reaction Al(C2H5)2(Cp)* → Al(C2H5)2* + (Cp)* on Al/Rh-terminated RhAl(110) | rev-vdW-DF2 (remark: this method missed its lab check) | activation energy from the adsorbed reactant: 0.66 eV | transition-state energy relative to the gas-phase reactant: -1.93 eV
tetragonal BaTiO3 in P4mm, Cu on Ba's site | r2SCAN with HSE06 band edges (remark: the perfect host is probably unstable at 0 K; such peaks were too low in GaN; this method missed its lab check on levels) | free-to-bound emission peak (radiative electron capture, initial q = +1): 0.90 eV
ZrCl3 in P63/mcm | r2SCAN+rVV10//rev-vdW-DF2 (remark: not checked against measurements; has imaginary modes; open d shells are described poorly without a U) | formation energy per atom: -2.11 eV per atom [measured: ZrCl3 (phase not stated): formation enthalpy = -179 kcal/mol, or -1.94 eV/atom (single crystal, 298.15 K)]
gaseous [MgBr2]2, name: magnesium dibromide dimer | binary-encounter-Bethe (BEB) theory on Hartree-Fock orbitals with an ωB97M-V threshold (remark: not checked against measurements) | total electron ionization (EI) cross-section maximum: 20.2 Å² | electron impact energy at maximum σ_ion: 59 eV
gas-phase dissociative ionization e⁻ + AlCl3(NCMe) → AlCl3⁺ + MeCN + 2 e⁻, NCMe: acetonitrile | PBE0-D3(BJ)//ωB97X-D3(BJ) (remark: not checked against measurements) | thermodynamic threshold energy at 0 K: 12.46 eV
anatase TiO2 in I41/amd, substitutional bismuth impurity at the titanium site (BiTi), lowest formation energy configuration for each q | DD-r2SCAN (remark: not checked against measurements) | triply degenerate eigenvalue of the elastic dipole tensor (q = +1, EF = Ev, > 0 for dilatation of the crystal): 15.0 eV
an isolated pair of neutral Na and K atoms, lowest electronic state found, spin-unrestricted | scalar-relativistic CCSD(T) (remark: unlike r2SCAN's) | net number of unpaired electrons at 0.7 Å: 0.00
wurtzite GaN with Sr on 12.5% of the cation sites and Ti on 12.5% of the cation sites, stress-free, one quasi-random Ga36Sr6Ti6N48 cell, uniform polarization reversal through the layered hexagonal structure | r2SCAN meta-GGA (remark: not checked against measurements) | energy barrier to polarisation reversal, ΔEb: 359.0 meV per formula unit | E_reversed − E_initial (dopants fixed in place): -2.1 meV per formula unit | spontaneous polarization Ps (half the switched charge along c): 122.8 μC/cm2
reaction cyclo[CH2CH2CH2CHCHCH]* → chd* + H* on Al-terminated RuAl(100), chd: 1,3-cyclohexadiene | rev-vdW-DF2 (remark: this method missed its lab check) | activation energy from the adsorbed reactant: 1.18 eV
CH3CHCH(ads) → CH3CCH(ads) + H(ads) on the Cu(111) surface | r2SCAN+rVV10//rev-vdW-DF2 (remark: the same calculation in rev-vdW-DF2 missed its lab check) | activation energy from the adsorbed reactant: 0.77 eV
4H-SiC in P63mc, boron at an interstitial site (B(i)), 4H polytype, charge +3, atom: C with 1 B at 1.74 Å and 4 Si at 1.93 to 2.05 Å, 1.7 Å from the defect | HSE06 ΔSCF on r2SCAN geometries (remark: such values missed their lab check) | carbon 1s core-electron binding energy minus its value at the same site in the defect-free lattice: 2.20 eV | C 1s core-level binding energy shift relative to the average over C sites in the perfect crystal: 2.23 eV
reaction Ti(N(CH3)2)2(Cp)* → Ti(N(CH3)2)2* + (Cp)* on Si-terminated TiSi(210) (axes b < c < a) | harmonic transition-state theory on optB88-vdW//rev-vdW-DF2 (remark: the same calculation in rev-vdW-DF2 missed its lab check on barriers; the saddle has no imaginary mode on a rigid slab; the surface itself rearranges; DFT didn't follow the whole path) | log10 of the forward rate constant in s⁻¹ at 200 °C: 6.0 | log10 of the forward rate constant in s⁻¹ at 300 °C: 7.4 | log10 of the forward rate constant in s⁻¹ at 400 °C: 8.4 | lg(k_rev/s⁻¹) at 300 °C, site-normalised, unit coverages: 8.1
bare monoclinic WO3(001), ordered monolayer of the thiol C11H24S (R-SH → RS* + H*, R = undecyl, H* on a surface anion), 1.84 molecules per nm², 1 per cell | rev-vdW-DF2 (remark: this kind of calculation missed its lab check; such changes were mostly too negative; protons moved, so the layer isn't quite the equation's product) | WF shift vs. uncoated substrate (flat-band vacuum-level step): -1.16 eV
Ir(111), with a quarter layer of O in fcc hollows (2×2), N atom (in C5H4N; bonded to 2 C, and to Ir of the surface) of reacted pyridine (split into C5H4N (on Ir and O) and H (on Ir)), coverage 0.98 per nm² | r2SCAN ΔSCF on r2SCAN+rVV10 geometries (remark: not checked against measurements; other products may be lower) | core-level N 1s binding-energy shift (relative to N bonded to 2 C in gaseous pyridine, after adding the adsorbate-free surface's work function): -0.04 eV | initial-state part of the N 1s shift (relative to N bonded to 2 C in gaseous pyridine, after adding the adsorbate-free surface's work function): 2.85 eV | final-state (screening) part of the N 1s shift (relative to N bonded to 2 C in gaseous pyridine, after adding the adsorbate-free surface's work function): -2.89 eV
isolated neutral F–Si diatomic system, lowest state found, head-on (180° c.m. scattering), c.m. energies | scalar-relativistic MP2 (remark: not checked against measurements) | internuclear separation at closest approach for E = 1 eV: 1.177 Å | internuclear separation at closest approach for E = 3 eV: 1.144 Å | internuclear separation at closest approach for E = 10 eV: 1.061 Å | internuclear separation at closest approach for E = 30 eV: 0.933 Å | internuclear separation at closest approach for E = 100 eV: 0.749 Å | internuclear separation at closest approach for E = 300 eV: 0.522 Å
amorphous In-Ga-Zn-O (In:Ga:Zn = 2:2:1), O atom (bonded to 2 In and 1 Zn; 3.54 Å from the defect) at interstitial H (charge -1; as a hydroxyl; nearest metals Ga at 2.4 Å, Zn at 2.4 Å, Ga at 2.6 Å, In at 2.8 Å and Zn at 2.9 Å) | HSE06 on r2SCAN geometries (remark: such values missed their lab check; a learned potential made the glass; it may ionize in a larger cell; metals trap two of the electrons, and in HSE06 such forms are almost never as stable as charge +1) | NQCC C_Q for ¹⁷O: 4.64 MHz
hexagonal wurtzite AlN having Mg on 18.8% of its cation sites and compensating vacancies on 6.25% of its N sites, cell and ions relaxed to zero stress, one Al39Mg9N45 SQS cell, single ferroelectric domain | HSE06 hybrid DFT (remark: the same calculation in r2SCAN+rVV10 missed its lab check) | d33 piezoelectric coefficient: 10.8 pm/V | d31 piezoelectric coefficient: -3.8 pm/V | d15 piezoelectric coefficient: -3.3 pm/V | thin-film piezoelectric coefficient d33,f along c, substrate-clamped: 7.59 pm/V
oxidation of the Ge–Ge bond in the germanium cluster model Ge(GeH3)2F–GeH3 by HO2⁻ in aqueous solution, stepwise oxidative pathway, 1 M etchant, 3 added explicit waters | ωB97M-V/SMD//B3LYP-D4 (remark: this method missed its lab check) | reactant complex (RC) electronic energy relative to infinitely separated reactants: -37.1 kJ/mol | electronic energy of INT (adduct) relative to infinitely separated reactants: -72.5 kJ/mol | electronic energy of the second transition state relative to the separated reactants (Ge-O forms, Ge-Ge breaks and O-O breaks): 16.3 kJ/mol | product complex (PC) electronic energy relative to infinitely separated reactants: -437.1 kJ/mol
beta-Ga2O3, arsenic at an interstitial site (As(i)), at the energy minimum of the migration path | r2SCAN meta-GGA (remark: a rival form or path lies close; not checked against measurements) | V_rel (q = +3, EF = VBM): 20.9 Å3 | Ω_rel for q = +3 with EF at the conduction-band minimum: 42.6 Å3
the gas-phase reaction SiMe(OMe)3 + H2O → Si(OH)(OMe)3 + CH4 | CCSD(T)//PBE0-D3(BJ) | ΔH_298K for the reaction: -113.5 kJ/mol
MnP-type NiSi in Pnma, Y on Ni's site | DFT (PBEsol) (remark: not checked against measurements) | formation energy relative to the unstrained crystal at -1.5% hydrostatic volume strain: 376 meV | formation energy relative to the unstrained crystal at +1.5% hydrostatic volume strain: -364 meV | ΔEf at -2% biaxial strain in the (001) plane: 110 meV | ΔEf at +2% biaxial strain in the (001) plane: -240 meV | formation energy relative to the unstrained crystal at -1% strain under [100] uniaxial stress: 34 meV | formation energy relative to the unstrained crystal at +1% strain under [100] uniaxial stress: -35 meV
gaseous Ta(O)Me2, name: dimethyloxotantalum | ωB97X-D3(BJ) | zero-point energy: 1.952 eV
Fd-3m germanium host with indium impurities at 3.12% occupancy of the Ge site (1.4×10²¹ cm⁻³), neutral dopants arranged periodically, fixed undoped r2SCAN cell, without spin-orbit interaction, Ec evaluated at L | TASK on r2SCAN geometries (remark: not checked against measurements) | E_VBM − EF of the pure host at equal hole concentration with a homogeneous compensating background charge: 0.540 eV
amorphous In2O3, In atom (neighbours O at 2.05, 2.10, 2.16 and 2.27 Å; nearest metal In at 3.13 Å; 2.23 Å from the defect) with the most spin in its sphere at an O vacancy (charge +1; the missing O was bonded to 4 In; nearest metals In at 1.9 Å, In at 2.2 Å, In at 2.3 Å, In at 2.6 Å and In at 3.6 Å) | r2SCAN meta-GGA (remark: a learned potential made the glass; it may ionize in a larger cell; this form is never the stable one in HSE06) | spin-up minus spin-down s-electron count in the atomic PAW sphere: 0.068 electrons | atomic p spin population (PAW sphere): 0.068 electrons | d-projected spin population within the atomic PAW sphere: 0.004 electrons
magnesium-doped Hf0.5Zr0.5O2 in the polar Pca2_1 phase, Mg on 6.25% of cation sites with compensating V_O on 3.12% of O sites, σ = 0, one Hf15Zr15Mg2O62 SQS supercell, coherent polarization reversal with polar/spacer layer exchange | r2SCAN+rVV10 (remark: not checked against measurements) | energy barrier to polarisation reversal, ΔEb: 51.9 meV per formula unit | E_reversed − E_initial (dopants fixed in place): 38.3 meV per formula unit | spontaneous polarization Ps (half the switched charge along c): 45.1 μC/cm2
Ge, silicon–arsenic defect pair (SiGe–AsGe), at the measured lattice, charge +1, atom: Si with 3 Ge at 2.41 Å and 1 As at 2.43 Å, part of the defect | r2SCAN meta-GGA | ground-state Bader charge of Si: 0.48 e
Ni in Fm-3m, shear plane (111), shear direction [11-2], remaining stresses zero | DFT (PBEsol) (remark: not checked against measurements) | shear strain (engineering) at peak stress: 14 %
gas-phase electron-impact dissociative ionization e + SnF2(OH) → SnF(OH)⁺ + F + 2e | CCSD(T)//ωB97X-D3(BJ) (remark: not checked against measurements) | thermodynamic threshold energy at 0 K: 13.00 eV
fluorinated hexagonal La2O3(0001), with 15.0 F per nm², band of the skeletal bend at La bonded to five F and three O (mixed with the antisymmetric La-O stretch of O bonded to three La; the higher in wavenumber of 2 such; one mode per cell), 1.2 nm² surface cell | DFT (PBEsol) (remark: not checked against measurements; one of several forms of this termination) | IR band intensity per simulation cell (electric field along the surface normal): 47 km/mol
CH3C(CH2)NCCH2(ads) on NiSi2(111) with Si termination | RPBE//rev-vdW-DF2 (remark: the same calculation in rev-vdW-DF2 missed its lab check on binding energies) | harmonic ΔG_ads at 200 °C, 10 Pa: 0.36 eV | harmonic ΔG_ads at 300 °C, 10 Pa: 0.68 eV | harmonic ΔG_ads at 400 °C, 10 Pa: 0.99 eV
gas-phase dissociative ionization e⁻ + LaH(vinyl)2 → La(vinyl)2 + H⁺ + 2 e⁻ | PBE0-D3(BJ)//ωB97X-D3(BJ) (remark: not checked against measurements) | thermodynamic threshold energy at 0 K: 16.48 eV
a-Al2O3 slab with 7.2 surface OH per nm², reaction O-H* + MoCl5 → O-MoCl4* + HCl at a full inhibitor layer of phenol (bound by phenol + OH* → C6H5O* + H2O; 3.6 per nm²), cell footprint 1.11 nm², gas pressure set to 10 Pa | transition-state theory on r2SCAN+rVV10 (remark: not checked against measurements; from a constrained structure, not a true saddle; one patch of a glass that a learned potential made; the slab has a lower form; with estimated vibrations) | log10 of the site-normalized net reaction rate in s⁻¹ at 250 °C, with competing channels neglected: -17.8 | log10 of the site-normalized net reaction rate in s⁻¹ at 400 °C, with competing channels neglected: -14.4 | log10 of the site-normalized net reaction rate in s⁻¹ at 550 °C, with competing channels neglected: -12.2